First-principles data

## Zn2OSe [I-42d], (110) surface, ending in Zn over OSe, from the bulk band edges
hybrid DFT (HSE06) results
valence band maximum below the vacuum level: 6.31 eV